When cubic UAl<sub>2</sub> (uranium dialuminide) (space group #227) (+3% uniaxial strain parallel to [001]) is calculated with GGA-PBEsol, the density ρ is 8.596 g/cm³, the average distance from each atom to its closest neighbor is 2.840 Å, the distance from aluminum to the closest atom in its first coordination shell is 2.682 Å, the largest Al–ligand distance in the first coordination shell is 2.727 Å and the ⟨ε<sub>⊥</sub>⟩ is -0.311 %. Experiment gives unstrained UAl2 (Fd-3m) a density of 8.26 g/cm³.